Computed values

r2SCAN+U run on MgTa2O6 [Pc] finished: r2SCAN+U BTE 4ph share of heat-carrying phonon scattering at T = 300 K = 5.5 %
r²SCAN run on BiGa2S4 [P4/nnc] finished: κ_L along a at 300 K (BTE, r2SCAN) = 3.16 W m⁻¹ K⁻¹, κ_L along b at 300 K (r2SCAN, phonon BTE) = 3.16 W m⁻¹ K⁻¹, r2SCAN BTE lattice thermal conductivity along c at 300 K = 7.28 W m⁻¹ K⁻¹, κ-weighted median phonon MFP (r2SCAN, BTE, 300 K) = 58.1 nm, isotopically pure average lattice thermal conductivity at 300 K (r2SCAN, BTE) = 4.60 W m⁻¹ K⁻¹, fractional four-phonon contribution to the inverse lifetime of heat-carrying phonons at 300 K from Boltzmann transport theory at the r2SCAN level = 8.0 %
HSE06 run on YVO4 [I41/amd], temperature: 300 finished: c-axis κ_l at T = 300 K obtained by solving the BTE at the HSE06 level = 11.37 W m⁻¹ K⁻¹ [measured: thermal conductivity = 9.5 W/(m K) (single crystal, along c, undoped, approximate literature average)]
linear response in r2SCAN run on Nb4GaGeC2 [P-6m2] finished: electron-phonon mass enhancement parameter λ = 0.41
r²SCAN run on NaInCl3 (010) surface [P21] finished: surface energy γ = 0.18 J/m^2
HSE06 run on cadmium monosulfide [P63mc] finished: calculated smallest valence-to-conduction band separation at the same k-point = 2.12 eV, ρ = 4.71 g/cm3, formation energy ΔE_cp relative to the most competing phases = -430 meV per atom [measured: CdS (greenockite, hexagonal, P63mc): density = 4.82 g/cm³; CdS (sphalerite, F-43m): band gap = 2.42 eV (298 K)]
Boltzmann equation in r2SCAN+U run on Cs4FeO3 [P-1] finished: r2SCAN+U BTE mode-averaged phonon linewidth normalized by frequency at 300 K = 8.69 %
r²SCAN run on V8Mo4Cr [C2/m] finished: V/N = 13.8 Å^3/atom